Calculated properties

Crystal & Case & Theory & Remark & Result \\
\hline
amorphous indium gallium zinc oxide with an atomic ratio of In:Ga:Zn = 4:1:1 & O atom (bonded to 3 In; to 3 In and 1 Zn without the defect; 2.28 Å from the defect) at an O vacancy (charge +2; the missing O was bonded to 3 In; nearest metals In at 2.3 Å, In at 2.4 Å, In at 2.8 Å, In at 3.6 Å and In at 3.6 Å) & LAK on r²SCAN geometries & such values missed their lab check; a learned potential made the glass; includes a lasting rearrangement of the glass & C_Q (e²qQ/h) of ¹⁷O 3.96 MHz \\
amorphous indium gallium zinc oxide with an atomic ratio of In:Ga:Zn = 1:3:6 & O atom (bonded to 1 Ga and 2 Zn; 2.71 Å from the defect) at an O vacancy holding two H (charge 0; as two H on metals; the missing O was bonded to 2 Ga and 1 Zn; nearest metals Ga at 1.8 Å, Ga at 1.9 Å, Zn at 2.5 Å, Ga at 2.6 Å and Zn at 3.2 Å) & HSE06 on r²SCAN geometries & such values missed their lab check; a learned potential made the glass & C_Q (e²qQ/h) of ¹⁷O 3.89 MHz \\
non-crystalline In-Zn oxide of metal composition In:Zn = 1:3 & O atom (bonded to 1 In and 3 Zn; 2.90 Å from the defect) at an O vacancy holding one H (charge +1; as H on metal; the missing O was bonded to 1 In and 3 Zn; nearest metals Zn at 2.0 Å, Zn at 2.1 Å, In at 2.4 Å, Zn at 2.8 Å and Zn at 3.4 Å) & LAK on r²SCAN geometries & such values missed their lab check; a learned potential made the glass & C_Q (e²qQ/h) of ¹⁷O 0.86 MHz \\
amorphous indium gallium zinc oxide with an atomic ratio of In:Ga:Zn = 2:1:1 & O atom (bonded to 1 Ga and 3 Zn; 2.97 Å from the defect) at an O vacancy (charge +2; the missing O was bonded to 1 In, 2 Ga and 1 Zn; nearest metals In at 1.9 Å, Ga at 2.2 Å, Zn at 2.2 Å, Ga at 2.3 Å and Zn at 2.9 Å) & LAK on r²SCAN geometries & such values missed their lab check; a learned potential made the glass & C_Q (e²qQ/h) of ¹⁷O -1.91 MHz \\
amorphous indium gallium zinc oxide with an atomic ratio of In:Ga:Zn = 2:1:3 & O atom (neighbours Zn at 1.98 Å (which has 4 O), Zn at 1.98 Å (4 O), Zn at 2.09 Å (4 O), In at 2.10 Å (5 O); 2.54 Å from the defect) at an O vacancy (charge +2; the missing O was bonded to 1 In, 1 Ga and 2 Zn; nearest metals Zn at 2.1 Å, Zn at 2.3 Å, In at 2.4 Å, Ga at 2.4 Å and Zn at 3.3 Å) & r2SCAN & such values missed their lab check; a learned potential made the glass & C_Q (e²qQ/h) of ¹⁷O 4.05 MHz; asymmetry parameter η of the electric field gradient tensor 0.54 \\
amorphous InGaZnO4 of low density (5.24 g/cm³) & O atom (bonded to 2 Ga and 1 Zn; to 2 Ga and 2 Zn without the defect; 2.87 Å from the defect) at interstitial H (charge +1; as a hydroxyl; nearest metals Zn at 2.5 Å, In at 2.7 Å, Zn at 3.0 Å, Zn at 3.1 Å and Ga at 3.4 Å) & HSE06 on r²SCAN geometries & such values missed their lab check; a learned potential made the glass; includes a lasting rearrangement of the glass & C_Q (e²qQ/h) of ¹⁷O 5.17 MHz \\
non-crystalline In-Ga oxide of metal composition In:Ga = 1:5 & O atom (bonded to 1 In and 2 Ga; 2.78 Å from the defect) at an O vacancy holding one H (charge +1; as H on metal; the missing O was bonded to 1 In and 2 Ga; nearest metals Ga at 1.8 Å, In at 2.3 Å, Ga at 3.0 Å, Ga at 3.6 Å and Ga at 3.7 Å) & LAK on r²SCAN geometries & such values missed their lab check; a learned potential made the glass; includes a lasting rearrangement of the glass & C_Q (e²qQ/h) of ¹⁷O 5.10 MHz \\
amorphous Ga-Zn oxide (Ga:Zn = 1:5) & O atom (bonded to 1 Ga and 2 Zn at 1.81 to 1.99 Å), defect-free, quenched sample 7 & r²SCAN with semicore states & such values missed their lab check; a learned potential made the glass & C_Q (e²qQ/h) of ¹⁷O 3.88 MHz \\
non-crystalline Ga-Zn oxide of metal composition Ga:Zn = 1:1 & O atom (bonded to 2 Ga and 2 Zn; 3.29 Å from the defect) at an O vacancy (charge 0; the missing O was bonded to 2 Ga and 1 Zn; nearest metals Ga at 1.4 Å, Zn at 1.8 Å, Ga at 2.0 Å, Zn at 3.1 Å and Zn at 3.2 Å) & LAK on r²SCAN geometries & such values missed their lab check; a learned potential made the glass & C_Q (e²qQ/h) of ¹⁷O 2.37 MHz \\
amorphous indium gallium zinc oxide with an atomic ratio of In:Ga:Zn = 2:3:1 & O atom (bonded to 1 In and 2 Ga; 3.10 Å from the defect) at an O vacancy with one H 2.1 Å away (charge -1; as H on metal; the missing O was bonded to 1 In and 2 Ga; the metals nearest to the vacant site are Ga at 1.6 Å, Ga at 1.6 Å, In at 2.3 Å, Ga at 3.5 Å and Ga at 3.8 Å) & r2SCAN & such values missed their lab check; a learned potential made the glass; metals trap two of the electrons, and in HSE06 such forms are almost never as stable as charge +1 & C_Q (e²qQ/h) of ¹⁷O 5.74 MHz; asymmetry parameter η of the electric field gradient tensor 0.54 \\
amorphous indium gallium zinc oxide with an atomic ratio of In:Ga:Zn = 3:1:1 & O atom (bonded to 1 In, 1 Ga and 1 Zn; 2.40 Å from the defect) at an O vacancy holding two H (charge +2; as one H on metal and a hydroxyl; the missing O was bonded to 1 In and 2 Ga; nearest metals Ga at 1.9 Å, Ga at 2.2 Å, In at 2.8 Å, In at 3.4 Å and In at 3.5 Å) & r2SCAN & such values missed their lab check; a learned potential made the glass & C_Q (e²qQ/h) of ¹⁷O 3.75 MHz; asymmetry parameter η of the electric field gradient tensor 0.86 \\
amorphous indium gallium zinc oxide with an atomic ratio of In:Ga:Zn = 1:3:2 & O atom (bonded to 2 Ga and 2 Zn; to 2 Ga and 1 Zn without the defect; 3.80 Å from the defect) at an O vacancy (charge +2; the missing O was bonded to 2 In, 1 Ga and 1 Zn; nearest metals Zn at 2.2 Å, In at 2.3 Å, In at 2.3 Å, Ga at 2.9 Å and Ga at 3.2 Å) & HSE06 on r²SCAN geometries & such values missed their lab check; a learned potential made the glass & C_Q (e²qQ/h) of ¹⁷O 1.71 MHz \\
amorphous indium gallium zinc oxide with an atomic ratio of In:Ga:Zn = 5:1:6 & O atom (bonded to 3 In; to 4 In without the defect; 2.38 Å from the defect) at an O vacancy holding one H (charge -1; as H on metal; the missing O was bonded to 4 In; nearest metals In at 1.5 Å, In at 2.1 Å, In at 2.2 Å, In at 2.5 Å and Zn at 3.7 Å) & HSE06 on r²SCAN geometries & such values missed their lab check; a learned potential made the glass; it may ionize in a larger cell; metals trap two of the electrons, and in HSE06 such forms are almost never as stable as charge +1 & C_Q (e²qQ/h) of ¹⁷O 5.18 MHz \\
amorphous indium gallium zinc oxide with an atomic ratio of In:Ga:Zn = 10:1:1 & O atom (bonded to 2 In, 1 Ga and 1 Zn at 1.84 to 2.27 Å), defect-free, quenched sample 5 & r²SCAN with semicore states & such values missed their lab check; a learned potential made the glass & C_Q (e²qQ/h) of ¹⁷O -3.60 MHz \\
amorphous Ga-Zn oxide (Ga:Zn = 2:1) & O atom (bonded to 1 Ga and 2 Zn; 3.21 Å from the defect) at interstitial H (charge -1; as a hydroxyl; nearest metals Zn at 2.3 Å, Ga at 2.4 Å, Ga at 2.5 Å, Ga at 2.7 Å and Ga at 2.8 Å) & r2SCAN & such values missed their lab check; a learned potential made the glass; metals trap two of the electrons; includes a lasting rearrangement of the glass & C_Q (e²qQ/h) of ¹⁷O 4.46 MHz; asymmetry parameter η of the electric field gradient tensor 0.66 \\
amorphous indium gallium zinc oxide with an atomic ratio of In:Ga:Zn = 3:2:1 & O atom (bonded to 3 In at 2.07 to 2.12 Å), defect-free, quenched sample 3 & r²SCAN with semicore states & such values missed their lab check; a learned potential made the glass & C_Q (e²qQ/h) of ¹⁷O 5.71 MHz \\
non-crystalline In-Ga oxide of metal composition In:Ga = 3:1 & O atom (bonded to 2 In and 1 Ga; 2.28 Å from the defect) at an O vacancy (charge +2; the missing O was bonded to 3 In and 1 Ga; nearest metals In at 2.0 Å, In at 2.0 Å, Ga at 2.2 Å, In at 2.6 Å and Ga at 3.7 Å) & r2SCAN & such values missed their lab check; a learned potential made the glass & C_Q (e²qQ/h) of ¹⁷O 6.21 MHz; asymmetry parameter η of the electric field gradient tensor 0.33 \\
non-crystalline In-Ga oxide of metal composition In:Ga = 2:1 & O atom (bonded to 4 In at 2.10 to 2.27 Å), defect-free, quenched sample 7 & LAK on r²SCAN geometries & such values missed their lab check; a learned potential made the glass & C_Q (e²qQ/h) of ¹⁷O 1.75 MHz \\
non-crystalline In-Zn oxide of metal composition In:Zn = 1:2 & O atom (bonded to 1 In and 3 Zn; 2.56 Å from the defect) at an O vacancy with one H 3.9 Å away (charge -1; as H on metal; the missing O was bonded to 1 In and 3 Zn; the metals nearest to the vacant site are In at 1.7 Å, Zn at 1.8 Å, In at 2.4 Å, In at 2.5 Å and Zn at 3.2 Å) & r2SCAN & such values missed their lab check; a learned potential made the glass; it may ionize in a larger cell; metals trap two of the electrons, and in HSE06 such forms are almost never as stable as charge +1; includes a lasting rearrangement of the glass & C_Q (e²qQ/h) of ¹⁷O -1.07 MHz; asymmetry parameter η of the electric field gradient tensor 0.56 \\
non-crystalline Ga-Zn oxide of metal composition Ga:Zn = 1:2 & O atom (bonded to 1 Ga and 3 Zn; 2.78 Å from the defect) at an O vacancy with one H 3.8 Å away (charge -1; as H on metal; the missing O was bonded to 2 Ga and 1 Zn; the metals nearest to the vacant site are Zn at 1.7 Å, Ga at 1.8 Å, Zn at 2.1 Å, Zn at 2.4 Å and Zn at 2.8 Å) & r2SCAN & such values missed their lab check; a learned potential made the glass; metals trap two of the electrons, and in HSE06 such forms are almost never as stable as charge +1 & C_Q (e²qQ/h) of ¹⁷O -1.72 MHz; asymmetry parameter η of the electric field gradient tensor 0.43 \\
Ga$_2$O$_3$ in the amorphous state & O atom (bonded to 3 Ga; 2.53 Å from the defect) at an O vacancy holding two H (charge +2; as one H on metal and a hydroxyl; the missing O was bonded to 3 Ga; nearest metals Ga at 1.8 Å, Ga at 1.8 Å, Ga at 2.3 Å, Ga at 2.9 Å and Ga at 3.3 Å) & LAK on r²SCAN geometries & such values missed their lab check; a learned potential made the glass & C_Q (e²qQ/h) of ¹⁷O 4.64 MHz \\
non-crystalline In-Ga oxide of metal composition In:Ga = 1:2 & O atom (bonded to 1 In and 2 Ga; 3.24 Å from the defect) at interstitial H (charge -1; as H on metal; nearest metals Ga at 1.8 Å, In at 2.0 Å, In at 2.7 Å, Ga at 3.2 Å and In at 3.4 Å) & r2SCAN & such values missed their lab check; a learned potential made the glass; usually not the lowest form at this charge & C_Q (e²qQ/h) of ¹⁷O -5.24 MHz; asymmetry parameter η of the electric field gradient tensor 0.89 \\
non-crystalline Ga-Zn oxide of metal composition Ga:Zn = 5:1 & O atom (bonded to 3 Ga and 1 Zn; 3.19 Å from the defect) at interstitial H (charge -1; as H on metal; nearest metals Ga at 1.6 Å, Ga at 2.3 Å, Ga at 2.6 Å, Ga at 3.0 Å and Ga at 3.2 Å) & LAK on r²SCAN geometries & such values missed their lab check; a learned potential made the glass; usually not the lowest form at this charge & C_Q (e²qQ/h) of ¹⁷O -1.81 MHz \\
amorphous In2O3 & O atom (bonded to 4 In at 2.13 to 2.51 Å), defect-free, quenched sample 7 & r²SCAN with semicore states & such values missed their lab check; a learned potential made the glass & C_Q (e²qQ/h) of ¹⁷O 3.24 MHz \\
non-crystalline In-Zn oxide of metal composition In:Zn = 1:1 & O atom (bonded to 1 In and 2 Zn; 3.26 Å from the defect) at an O vacancy with one H 4.1 Å away (charge -1; as H on metal; the missing O was bonded to 2 In and 2 Zn; the metals nearest to the vacant site are Zn at 1.6 Å, In at 1.8 Å, In at 2.5 Å, In at 3.1 Å and Zn at 3.3 Å) & LAK on r²SCAN geometries & such values missed their lab check; a learned potential made the glass; metals trap two of the electrons, and in HSE06 such forms are almost never as stable as charge +1 & C_Q (e²qQ/h) of ¹⁷O 4.46 MHz \\
non-crystalline In-Zn oxide of metal composition In:Zn = 2:1 & O atom (bonded to 3 In and 1 Zn; to 2 In and 2 Zn without the defect; 2.66 Å from the defect) at an O vacancy (charge +2; the missing O was bonded to 3 In; nearest metals In at 2.0 Å, In at 2.0 Å, In at 2.2 Å, In at 3.4 Å and In at 3.4 Å) & LAK on r²SCAN geometries & such values missed their lab check; a learned potential made the glass & C_Q (e²qQ/h) of ¹⁷O -3.01 MHz \\
amorphous indium gallium zinc oxide with an atomic ratio of In:Ga:Zn = 1:4:1 & O atom (neighbours Ga at 1.80 Å (which has 4 O), Zn at 1.89 Å (4 O), In at 2.19 Å (6 O); 3.69 Å from the defect) at interstitial H (charge -1; as H on metal; nearest metals Zn at 1.7 Å, In at 1.8 Å, Ga at 2.8 Å, Ga at 2.9 Å and Ga at 3.4 Å) & r2SCAN & such values missed their lab check; a learned potential made the glass; usually not the lowest form at this charge & C_Q (e²qQ/h) of ¹⁷O 5.80 MHz; asymmetry parameter η of the electric field gradient tensor 0.60 \\
amorphous In-Zn oxide (In:Zn = 5:1) & O atom (bonded to 4 In; to 3 In without the defect; 3.03 Å from the defect) at an O vacancy (charge +2; the missing O was bonded to 3 In; nearest metals In at 1.9 Å, In at 2.0 Å, In at 2.2 Å, In at 3.7 Å and In at 3.9 Å) & LAK on r²SCAN geometries & such values missed their lab check; a learned potential made the glass & C_Q (e²qQ/h) of ¹⁷O 1.48 MHz \\
amorphous In-Ga-Zn oxide (In:Ga:Zn = 5:1:3) & O atom (bonded to 3 In and 1 Zn; 3.71 Å from the defect) at interstitial H (charge -1; as H on metal; nearest metals Zn at 1.7 Å, In at 1.9 Å, In at 2.7 Å, In at 3.3 Å and Ga at 3.3 Å) & HSE06 on r²SCAN geometries & such values missed their lab check; a learned potential made the glass; usually not the lowest form at this charge & C_Q (e²qQ/h) of ¹⁷O 1.98 MHz \\
amorphous indium gallium zinc oxide with an atomic ratio of In:Ga:Zn = 1:1:2 & O atom (bonded to 1 In and 2 Zn; 1.67 Å from the defect) at interstitial H (charge -1; as a hydroxyl; nearest metals Zn at 2.4 Å, Zn at 2.5 Å, Zn at 2.6 Å, Zn at 2.7 Å and In at 2.8 Å) & LAK on r²SCAN geometries & such values missed their lab check; a learned potential made the glass; it may ionize in a larger cell; metals trap two of the electrons, and in HSE06 such forms are almost never as stable as charge +1 & C_Q (e²qQ/h) of ¹⁷O 2.98 MHz \\
amorphous In-Zn oxide (In:Zn = 1:5) & O atom (bonded to 2 In and 2 Zn; 3.89 Å from the defect) at interstitial H (charge +1; as a hydroxyl; nearest metals Zn at 2.3 Å, Zn at 2.4 Å, Zn at 2.5 Å, Zn at 2.6 Å and Zn at 3.1 Å) & HSE06 on r²SCAN geometries & such values missed their lab check; a learned potential made the glass & C_Q (e²qQ/h) of ¹⁷O 2.44 MHz \\
amorphous indium gallium zinc oxide with an atomic ratio of In:Ga:Zn = 4:2:3 & O atom (bonded to 1 In and 2 Zn; to 2 In and 2 Zn without the defect; 2.80 Å from the defect) at an O vacancy with one H 2.7 Å away (charge -1; as H on metal; the missing O was bonded to 1 In, 1 Ga and 1 Zn; the metals nearest to the vacant site are Zn at 1.8 Å, In at 1.8 Å, In at 2.8 Å, In at 2.9 Å and Ga at 3.1 Å) & HSE06 on r²SCAN geometries & such values missed their lab check; a learned potential made the glass; metals trap two of the electrons, and in HSE06 such forms are almost never as stable as charge +1 & C_Q (e²qQ/h) of ¹⁷O -2.52 MHz \\